Calculated properties

[HSE06 on r²SCAN geometries] a-InGaZnO₄ at a low density of 5.53 g/cm³, Ga atom (neighbours O at 1.84, 1.89, 2.03 and 2.09 Å; H at 1.62 Å; nearest metal Zn at 2.80 Å; 1.62 Å from the defect) at interstitial H (charge -1; as H on metal; nearest metals Ga at 1.6 Å, Zn at 2.0 Å, Ga at 2.6 Å, Zn at 3.1 Å and In at 3.2 Å) (remark: such values missed their lab check; a learned potential made the glass; usually not the lowest form at this charge): quadrupole interaction constant C_Q of the ⁷¹Ga nucleus = 22.8 MHz, EFG asymmetry parameter η = 0.86